Compound	Space group	Theory	Remark	Result
Mg2CuAgAl2	C2/m, no. 12	AM05	-	density of states within about 0.4 eV of the Fermi level 0.264 states/eV per atom
SrAg4Sb2	R-3m, no. 166	LDA+U+SOC	-	density of states within about 0.2 eV of the Fermi level 0.178 states/eV per atom
Ge4Sn2SeTe5	P3m1, no. 156	MACE-MPA-0 (machine-learned potential)	-	shear modulus (Hill average) 12.83 GPa; Young's modulus (Hill average) 33.47 GPa; elastic constant C11 65.16 GPa; elastic constant C12 20.00 GPa; elastic constant C13 20.28 GPa; elastic constant C33 27.76 GPa
Ni2CuGa	I4/mmm, no. 139	PET-OMat-S (machine-learned potential)	without LO-TO splitting	highest zone-center phonon 265 cm-1